DFT results

orthorhombic MnCoB$_3$ (131) [#63]; PET-MAD, on structures that it relaxed and DFT didn't (remark: on (131), next to Co); activation energy for H$_2$* dissociation (ML potential energies and geometries) 0.16 eV; MLIP transition-state energy for H$_2$ dissociation on MLIP-relaxed structures -0.12 eV
Pd8Ga2Te [C2/m], (20-1) surface; PET-MAD, on structures that it relaxed and DFT didn't (remark: on (20−1), nearest to Pd); activation energy for H$_2$* dissociation (ML potential energies and geometries) 0.07 eV; MLIP transition-state energy for H$_2$ dissociation on MLIP-relaxed structures -0.08 eV; MLIP energy of adjacent coadsorbed H$_2$ fragments (MLIP-relaxed structures) -0.28 eV
YCu2O4 [C2/c], (111) surface; PET-MAD, on structures that it relaxed and DFT didn't (remark: on (111), next to Cu and O); activation energy for H$_2$* dissociation (ML potential energies and geometries) 0.30 eV; MLIP transition-state energy for H$_2$ dissociation on MLIP-relaxed structures -0.09 eV; MLIP energy of adjacent coadsorbed H$_2$ fragments (MLIP-relaxed structures) -0.59 eV
orthorhombic ZrIrZn (130) [#63]; PET-MAD, on structures that it relaxed and DFT didn't (remark: on (130), next to Ir and Zr); activation energy for H$_2$* dissociation (ML potential energies and geometries) 0.13 eV; MLIP transition-state energy for H$_2$ dissociation on MLIP-relaxed structures -0.17 eV
tetragonal Pd$_4$Au$_5$ (301) [#139]; PET-MAD, on structures that it relaxed and DFT didn't (remark: on (301), next to Pd); activation energy for H$_2$* dissociation (ML potential energies and geometries) 0.07 eV; MLIP transition-state energy for H$_2$ dissociation on MLIP-relaxed structures -0.24 eV
Mo5As4 [I4/m], (110) surface; PET-MAD, on structures that it relaxed and DFT didn't (remark: on (110), next to Mo); activation energy for H$_2$* dissociation (ML potential energies and geometries) 0.38 eV; MLIP transition-state energy for H$_2$ dissociation on MLIP-relaxed structures -0.05 eV; MLIP energy of adjacent coadsorbed H$_2$ fragments (MLIP-relaxed structures) -0.11 eV